Calculated properties

Au6LiAgZn4 (space group I4/mmm) was studied in PET-OMAD-S (machine-learned potential) (remark: doubtful: it relaxed to a cell whose proportions differ from the given one's by over 8%), where its E_form equals -0.26 eV per atom. Within SCAN, Zr₆Ge₂Al (space group P6̄2m, hexagonal) is found to have an E_form of -0.61 eV per atom. Within rSCAN, SnCd₂SSe₂ (space group P3m1, trigonal) (remark: doubtful: it includes the strain energy of another functional's geometry) is found to have an E_form of -0.58 eV per atom. InAlPSb (space group Pmm2) was studied in LDA, where its E_form equals -0.24 eV per atom.